DFT results

compound, space group, method, magnetic moment per atom [μ_B/atom]
CuPd2Te2, "C2, No. 5", r2SCAN, 0.0
Ga2AlP3HCl, C2/m, r²SCAN+rVV10, 0.0
Pd2AuAl, "I4/mmm, No. 139", r2SCAN, 0.0
Ge3Sb2Se6, "C2/m, No. 12", r²SCAN+D4, 0.0
Na3AuGe5, "P-62m, No. 189", r²SCAN+rVV10, 0.0
Ba7Bi7O18, "R-3, No. 148", r²SCAN+U, 0.0
Cs8Zr3Ti11GeTaAsO35, "P1, No. 1", r2SCAN, 0.0
AgGaSiS4, "I-4, No. 82", r2SCAN, 0.0